Simulation summary

We ran DFT-PBEsol on Co (space group #194) (in biaxial tension in (0001), equal strains in the plane, free along its normal) and found that its interatomic distance of the Co-Co neighbours stretched most by the load at 10% biaxial strain is 2.703 Å, its interatomic distance of the Co-Co neighbours stretched most by the load at 12% biaxial strain is 2.752 Å, its interatomic distance of the Co-Co neighbours stretched most by the load at 14% biaxial strain is 2.801 Å and its interatomic distance of the Co-Co neighbours stretched most by the load at 16% biaxial strain is 2.850 Å.